At the SevenNet-l3i5 (machine-learned potential) level, Sr₂Mn₄SiGe₃ in Amm2 (remark: doubtful: it relaxed to a cell whose proportions differ from the given one's by over 8%) shows a mean atomic volume of 18.9 Å3/atom.